| Formula | Space group | Functional | Result |
|---|---|---|---|
| rhombohedral IrAlF<sub>6</sub> | #148 | RPA@r²SCAN | heat of formation -2.5 eV/atom |
| Fe2NiRu5 | I4/mmm | WC | DOS near E<sub>F</sub> (about ±0.2 eV) 1.249 states/eV per atom |